Computed values

* MgZn7O8 (P3m1), neutral O vacancy (site 7 of 8), 48-atom cell, from the pure elements: DFT (PBEsol) formation energy 3.77 eV
* orthorhombic GeSi2 (Imm2, orthorhombic), neutral Ge_{Si} center (next to 4 Si), 30-atom cell, Si-rich: DFT (r2SCAN) formation energy 0.00 eV
* AsCNb2 MAX phase (P63/mmc, hexagonal), neutral Vac_{As} center, 32-atom cell, from the pure elements: vdW-DF-C09 (remark: doubtful: it includes the strain energy of another functional's geometry) formation energy 2.81 eV
* monoclinic Al3Ga2N6Sc (Cm, monoclinic), neutral Vac_{Ga} center (site 1 of 2), 36-atom cell, from the pure elements: DFT (r2SCAN) (remark: doubtful: it includes the strain energy of another functional's geometry) formation energy 7.40 eV
* monoclinic GaN2Sc (Cm, monoclinic), neutral Sc_{Ga} center, under +1% of biaxial strain in the (11-20) plane, 32-atom cell, from the pure elements: DFT (r2SCAN) (remark: doubtful: it includes the strain energy of another functional's geometry) formation energy -2.98 eV
* rhombohedral Ge3N8Sn3 (R-3m, rhombohedral), neutral Ge_{Sn} center, 28-atom cell, from the pure elements: DFT (PBEsol) formation energy -0.42 eV
* CSi9 (I-4m2), neutral C vacancy, 50-atom cell, C-rich: PET-MAD-S 1.6 (machine-learned potential) formation energy 0.38 eV
* hexagonal C2SiTi (P63mc, hexagonal), neutral Vac_{C} center (next to 3 Si and 1 Ti), 32-atom cell, from the pure elements: DFT-LDA (remark: doubtful: it includes the strain energy of another functional's geometry) formation energy 2.16 eV
* rhombohedral LiS2Y (R-3m, rhombohedral), neutral Vac_{S} center, 28-atom cell, from the pure elements: DFT (r2SCAN) (remark: doubtful: it includes the strain energy of another functional's geometry) formation energy 5.11 eV
* MoMn2Si (Fm-3m), neutral Si vacancy, 32-atom cell, from the pure elements: PET-OMat-S (machine-learned potential) formation energy 3.89 eV
* monoclinic GeSi7Ti8 (C2/m, monoclinic), neutral Vac_{Ti} center (site 3 of 3), 32-atom cell, from the pure elements: DFT (r2SCAN) (remark: doubtful: it includes the strain energy of another functional's geometry) formation energy 1.48 eV
* trigonal C2SiW (P3m1, trigonal), neutral C_{Si} center (site 2 of 2), 32-atom cell, from the pure elements: DFT (PBE) (remark: doubtful: it includes the strain energy of another functional's geometry) formation energy 3.43 eV
* B2 BrCs, neutral Br_{i} center, 32-atom cell, Br-rich: MACE-MPA-0 (machine-learned potential) formation energy 0.44 eV
* In4S5Se (C2), neutral Se-on-S antisite (site 3 of 3), 40-atom cell, from the pure elements: DFT (PBEsol) (remark: doubtful: it includes the strain energy of another functional's geometry) formation energy 0.19 eV
* monoclinic Ge2SSe (Cm, monoclinic), neutral S_{Se} center, 36-atom cell, from the pure elements: DFT (PBE) (remark: doubtful: it includes the strain energy of another functional's geometry) formation energy -0.07 eV
* trigonal HfSe4Ta (P-3m1, trigonal), neutral Vac_{Ta} center, 24-atom cell, from the pure elements: r2SCAN+D3(BJ) formation energy 3.23 eV
* rhombohedral AlGaPSb (R3m, rhombohedral), neutral Vac_{Sb} center, 28-atom cell, from the pure elements: DFT (PBE) formation energy 2.11 eV
* trigonal HfSSe3Sn (P3m1, trigonal), neutral S_{Hf} center, 24-atom cell, from the pure elements: DFT (PBE) (remark: doubtful: it includes the strain energy of another functional's geometry) formation energy 5.45 eV
* trigonal S7SeW4 (P3m1, trigonal), neutral S_{Se} center, 48-atom cell, from the pure elements: DFT-LDA (remark: doubtful: it includes the strain energy of another functional's geometry) formation energy -0.69 eV
* Zn2SSe (R3m), neutral Se vacancy, 28-atom cell, from the pure elements: DFT (PBEsol) formation energy 3.11 eV
* orthorhombic Nb2Si4TaTi (Pmm2, orthorhombic), neutral Ti_{Nb} center (next to 6 Si and 4 Ti), 32-atom cell, from the pure elements: MACE-MPA-0 (machine-learned potential) (remark: doubtful: it relaxed to a cell whose proportions differ from the given one's by over 8%) formation energy -0.28 eV
* rhombohedral Ga2PSb (R3m, rhombohedral), neutral Vac_{Ga} center (next to 3 P and 1 Sb), 32-atom cell, from the pure elements: DFT-LDA (remark: doubtful: it includes the strain energy of another functional's geometry) formation energy 2.19 eV
* rhombohedral C2NbSi (R3m, rhombohedral), neutral Vac_{C} center (next to 1 Nb and 3 Si), 28-atom cell, from the pure elements: PET-OMAD-S (machine-learned potential) formation energy 1.38 eV
* monoclinic Hf3SSe5 (Cm, monoclinic), neutral Vac_{Se} center (site 2 of 5), 27-atom cell, from the pure elements: RPBE (remark: doubtful: it includes the strain energy of another functional's geometry) formation energy 2.90 eV
* Ga5AlAs6 (P3m1), neutral Al interstitial, 36-atom cell, from the pure elements: MACE-MPA-0 (machine-learned potential) formation energy 1.96 eV
* Ru3Sb (Pm-3m), neutral Sb-on-Ru antisite, 32-atom cell, Sb-rich: DFT (PBEsol) formation energy 0.32 eV
* monoclinic PtS2Se2Sn (Pm, monoclinic), neutral Pt_{S} center (next to 1 Pt and 2 Sn), 24-atom cell, from the pure elements: r2SCAN+rVV10 (remark: doubtful: the cell, or its vacuum, may be too small for this result) formation energy 1.12 eV
* CdI2-type HfS2, neutral S_{i} center, 27-atom cell, S-rich: MACE-MPA-0+D3(BJ) (machine-learned potential) formation energy 1.29 eV
* monoclinic Ge3N8Si3 (Cc, monoclinic), neutral Si_{Ge} center (site 1 of 3), 28-atom cell, from the pure elements: PBE+D3(BJ) (remark: doubtful: it includes the strain energy of another functional's geometry) formation energy -2.25 eV
* trigonal Ga4SSe3 (P3m1, trigonal), neutral Vac_{Ga} center (site 3 of 4), 32-atom cell, from the pure elements: PBE+D3(BJ) formation energy 2.70 eV
* trigonal Ag5HgO6Sb (P-31c, trigonal), neutral Sb_{Ag} center (3-fold site), 26-atom cell, from the pure elements: DFT-LDA (remark: doubtful: it includes the strain energy of another functional's geometry) formation energy -0.67 eV
* monoclinic N2TiW (Cm, monoclinic), neutral W_{Ti} center (site 2 of 2), 24-atom cell, from the pure elements: DFT (PBE) formation energy 2.52 eV